First-principles data

Within r²SCAN on HSE06 geometries, Ti on Al's site next to interstitial H in wurtzite AlN in P63mc (charge -1, spin 1/2, about Cs symmetry, nucleus: Al with 4 N at 1.83 to 1.91 Å, 3.17 Å from the atom with the most spin, mean of 2 alike) (remark: the isotropic part lacks core polarization) is found to have an isotropic ²⁷Al hyperfine coupling a of 29.0 MHz and an axial ²⁷Al hyperfine coupling b (A∥ = a + 2b) of 1.58 MHz.